Simulation summary

DFT-r2SCAN gives tetragonal Ni₂Ru₄Ti₂B (I4/mmm, #139) an incompressibility of 251 GPa.